Compound & Space group & System & experiment & Method & Theoretical band-gap energy [eV] \\
\hline
trigonal TiSn$_2$S$_3$Se$_3$ & #156 & fixed ZrSn$_2$S$_3$Se$_3$ cell & - & B1WC & 1.2 \\
trigonal Sn$_4$Ge$_7$Si & #156 & - & - & MS2 & 0.0 \\
rhombohedral Al$_2$O$_3$ & #160 & +2.4% (10$\bar{1}$0) biaxial strain & unstrained Al2O3 (α, R-3c): band gap = 8.8 eV (300 K) & M06-SX & 6.4 \\
hexagonal LaAlO$_3$ & #194 & - & LaAlO3 (amorphous): band gap = 5.6 eV & r²SCANh & 4.9 \\
monoclinic MgVBr$_4$ & #10 & - & - & HSE06+D3(BJ) & 3.9 \\
zinc-blende Si$_{0.5}$Ge$_{0.5}$ & #216 & under +4.5% shear between [001] and [110] & Si0.5Ge0.5 (alloy, amorphous): optical gap = 1.45 eV (film, hydrogenated a-Si,Ge:H, about 50 at.% Ge, glow discharge, Tauc plot) & HSE03 & 0.7 \\
orthorhombic VNbC$_2$ & #25 & - & - & HSE06 hybrid DFT & 0.0 \\
rhombohedral CaBiO$_3$ & #146 & 15 GPa & - & r²SCAN+D3(BJ)-ATM & 2.7 \\
trigonal BaTiP$_2$S$_8$ & #147 & - & - & HSE06 hybrid DFT & 1.6 \\
orthorhombic ordered In$_{0.25}$Al$_{0.75}$P$_{0.5}$As$_{0.5}$ & #35 & - & - & r2SCAN meta-GGA & 1.7 \\
hexagonal MoVTe$_4$ & #187 & uniaxial strain ∥ [1$\bar{1}$00]: -3% & - & rVV10 & 0.0 \\
orthorhombic Tl$_2$PdCl$_3$Br & #38 & uniaxial strain ∥ [001]: -1.6% & - & HSE06 hybrid DFT & 2.0 \\